DFT results

TASK predicts that interstitial O near the interface of amorphous Al2O3 on bixbyite In2O3(001) (1.9 Å into the amorphous Al2O3 from interface 2, bonded to 2 Al + 1 In at charge +2, bonded to 4 Al at charge -2) (remark: one site in one model; a metastable level in HSE06; the defect moves or rebonds away from this site; its depth differs with its charge; the same calculation in HSE06 missed its lab check) has a transition level above valence band of bixbyite In2O3 (0/-1) of 1.66 eV and a transition level above valence band of bixbyite In2O3 (-1/-2) of 1.61 eV.